Simulation summary

Q: What does r2SCAN meta-GGA give for the palladium titanium sulfide PdTi6S12 (C2/m) (remark: metallic, and in good metals electrons carry most of the heat)?
A: The bulk over shear modulus is 1.69, the longitudinal sound speed is 5.11 km/s, the transverse sound speed is 2.94 km/s, the mean sound speed is 3.26 km/s, the Debye temperature is 365 K and the minimum lattice thermal conductivity is 0.86 W/(m K).